At the LAK on r²SCAN geometries level, an O atom (bonded to 1 In and 2 Ga; 2.78 Å from the defect) at an O vacancy holding two H (charge 0; as two H on metals; the missing O was bonded to 2 In and 1 Zn; nearest metals In at 2.0 Å, In at 2.1 Å, Zn at 2.2 Å, Ga at 2.9 Å and Zn at 3.3 Å) in a-InGaZnO4 (cooling rate 3 K/ps) (remark: such values missed their lab check; a learned potential made the glass) shows a ¹⁷O quadrupole coupling C_Q (eQV_zz/h) of 4.95 MHz.